DFT results

6H-BaFeO3 in P63/mmc, neutral Fe vacancy (site 1 of 2), 30-atom cell
functional: PBEsol+DMFT
largest long-lived d-shell local moment in the paramagnetic state: 3.913 μ_B
maximum short-time (τ = 0) d-shell moment: 4.051 μ_B

InCu₂Ca in Pmma, No. 51
functional: PBEsol
wavenumber of the lowest-lying optical phonon at the Brillouin zone centre (negative if imaginary): 67.60 cm⁻¹

Cu₂C₂N₂TeS in Pm, No. 6
functional: GW (G0W0@HSE06)
computed electronic band gap: 3.15 eV

Al₄Cu₅Ni in Cm, No. 8
functional: WC
near-Fermi-level density of states (DOS, window half-width ≈ 0.2 eV): 0.288 states/eV per atom

Ga₂ZnMgSr in I4̄m2, No. 119, point defect Cd(Ga), 1 of 10 replaced
functional: r2SCAN
near-Fermi-level density of states (DOS, window half-width ≈ 0.4 eV): 0.414 states/eV per atom

MgZr2Pd9 in P4/mmm, neutral Mg-on-Pd antisite (site 2 of 4), 24-atom cell, from the pure elements
functional: PBEsol
energy of formation: 0.42 eV

Ag₂CaSiSe₄ (100) in I222, No. 23, 14.1 Å thick layer
functional: rev-vdW-DF2
remark: doubtful: the cells may differ in a second way, such as a distortion that only some of them made, so their differences needn't come from the stated change
computed minimum direct energy gap: 0.306 eV

fluorite-type Al₂Au, point defect Sc(Au), 1 of 16 replaced
functional: r²SCAN+SOC
remark: doubtful
near-Fermi-level density of states (DOS, window half-width ≈ 0.4 eV): 0.277 states/eV per atom

InRuZr₆ (101̄0) in R3̄, No. 148, 9.3 Å thick layer
functional: r2SCAN
near-Fermi-level density of states (DOS, window half-width ≈ 0.2 eV): 1.044 states/eV per atom

Ca2Pd2Al4SiGe in Amm2
functional: PET-MAD-S 1.6 (machine-learned potential)
Voigt–Reuss–Hill shear modulus: 43.45 GPa
Hill-averaged Young's modulus: 110.9 GPa
frequency of the highest optical mode at Γ in the computed cell: 361.2 cm⁻¹
alloy formation enthalpy from the I4mm parent compounds CaPdAl₂Ge and CaPdAl₂Si: -0.079 meV/atom
VRH Poisson's ratio: 0.276
polycrystalline longitudinal sound velocity: 5.636 km/s

Cu₂MgSiS₂Se₂ in Fmm2, No. 42, point defect Sb(Si), 1 of 4 replaced
functional: WC
remark: doubtful: it includes the strain energy of another functional's geometry
substitutional energy: 2.06 eV

SnPd₅ (100) in C2/m, No. 12, 4.1 Å thick layer
functional: r²SCAN+SOC
near-Fermi-level density of states (DOS, window half-width ≈ 0.2 eV): 1.093 states/eV per atom

AgNiCo₂ (100) in I4/mmm, No. 139, 5.4 Å thick layer
functional: r2SCAN
net magnetic moment μ: 1.17 Bohr magnetons per atom

SnNiPdZr in F4̄3m, No. 216, point defect Ta(Zr), 1 of 8 replaced
functional: PBEsol
substitutional energy: 1.44 eV

Sn₂Ag₃Au₇ in P2/m, No. 10, point defect In(Sn), 1 of 4 replaced
functional: OFR2
remark: doubtful: it includes the strain energy of another functional's geometry
substitutional energy: -0.31 eV

MgZn2Al2 in I4/mmm, Ag substituting for Zn, 1 in 10
functional: LDA
near-Fermi-level density of states (DOS, window half-width ≈ 0.4 eV): 0.335 states/eV per atom